Computed values

[HSE] HgGa2SSe3 [#1]: E_f = -0.62 eV/atom